1. bare (111)-oriented aluminum surface, ordered monolayer of the phosphonic acid C10H6F17O3P (R-PO(OH)2 → RPO3* + H2, R = 1H,1H,2H,2H-perfluorodecyl), 2.42 molecules per nm², 1 per cell: BEEF-vdW on rev-vdW-DF2 geometries (remark: this kind of calculation missed its lab check; such changes were mostly too negative; a thicker slab binds a little more weakly) Φ_coated − Φ_uncoated 0.60 eV
2. uncovered β-Ga2O3 (010) surface, ordered monolayer of the thiol C6H6S (R-SH → RS* + H*, R = phenyl, H* on a surface anion), 2.91 molecules per nm², 2 per cell: optB88-vdW on rev-vdW-DF2 geometries (remark: this kind of calculation missed its lab check; such changes were mostly too negative) work function shift relative to the uncoated surface, from the vacuum potential step in the absence of band bending -1.08 eV
3. pristine (110) face of NiAl, ordered monolayer of the phosphonic acid C18H39O3P (R-PO(OH)2 → RPO3H* + ½ H2, R = octadecyl), 3.46 molecules per nm², 2 per cell: BEEF-vdW on rev-vdW-DF2 geometries (remark: this kind of calculation missed its lab check; such changes were mostly too negative) Φ_coated − Φ_uncoated -1.67 eV
4. bare (111)-oriented platinum surface, ordered monolayer of the carboxylic acid C5H10O2 (R-COOH → RCOO* + ½ H2, R = butyl), 3.75 molecules per nm², 1 per cell: rev-vdW-DF2 (remark: this kind of calculation missed its lab check; such changes were mostly too negative) Φ_coated − Φ_uncoated -1.60 eV